unfunctionalized (10-10) face of ZnO in the wurtzite structure, surface Zn atom (bonded to 3 O, and to O of the adsorbate; 0.1 Å above the adsorbate-free surface's top heavy atom) beside reacted MoO2Cl2 (split into ClMoO2 (on O and Zn) and Cl (on Zn)), surface coverage 0.75 nm⁻² by r²SCAN on r²SCAN+rVV10 geometries (remark: other products may be lower) => Bader charge on Zn in the ground state 1.31 e, q_Bader(Zn) with the core hole (hole charge included) 1.90 e
amorphous InZnO_x (In/Zn = 1/1), O atom (bonded to 3 In; 2.94 Å from the defect) at an O vacancy holding one H (charge +1; as H on metal; the missing O was bonded to 2 In and 2 Zn; nearest metals Zn at 1.9 Å, In at 2.1 Å, In at 2.2 Å, Zn at 2.3 Å and Zn at 3.0 Å) by HSE06 on r²SCAN geometries (remark: such values missed their lab check; a learned potential made the glass) => ¹⁷O NMR quadrupolar coupling parameter C_Q 2.52 MHz
nickel disilicide (NiSi2) (space group Fm-3m, #225), dissolved Ta, chemical potentials bounded by the elemental phases or spontaneous vacancy formation, competing compounds not considered by RPBE on r²SCAN geometries (remark: not checked against measurements; this route is in doubt) => equilibrium Ea for interstitial diffusion from the ground-state site, Ni-rich 4.81 eV, equilibrium Ea for interstitial diffusion from the ground-state site, Si-rich 4.68 eV
silanol-terminated SiO2 (α-cristobalite, (101) face) with 4.9 single ≡Si–OH sites per nm², surface O atom (bonded to Si, and to Cu of the adsorbate; 0.4 Å below the adsorbate-free surface's top heavy atom) beside the adsorbed product of the step O-H* + Cu(dmap)2 → O-Cu(dmap)* + Hdmap (dmap = 1-dimethylamino-2-propoxo), surface coverage 0.61 nm⁻² by r²SCAN ΔSCF on r²SCAN+rVV10 geometries (remark: its lab check passed, but had no case like this; the product may have lower forms) => O 1s BE (vs. E_vac of the adsorbate-free surface, one-point calibration to experiment) 536.24 eV, O 1s core-level shift with respect to the substrate line -1.74 eV, initial-state contribution to the O 1s core-level shift relative to the substrate peak -1.02 eV, final-state component of the O 1s CLS (referenced to the substrate line) -0.72 eV